{"compound": "alpha-Al2O3", "system": "Mo(Al), charge 0, spin 3/2, about C3 symmetry, nucleus: Al with 6 O at 1.82 to 1.99 Å, 3.27 Å from the atom with the most spin, mean of 3 alike", "method": "PBEsol on HSE06 geometries", "remark": "the sign means little, as η is near 1", "²⁷Al quadrupolar coupling constant [MHz]": -2.82}
{"compound": "wurtzite AlN", "system": "Ge(Al)-V(N) associate, charge +1, spin 1/2, about Cs symmetry, nucleus: Al with 3 N at 1.86 to 1.89 Å, 3.11 Å from the atom with the most spin, mean of 2 alike", "method": "r²SCAN on HSE06 geometries", "²⁷Al quadrupolar coupling constant [MHz]": 12.7, "spin density integrated over the atom's Voronoi cell [electrons]": 0.142}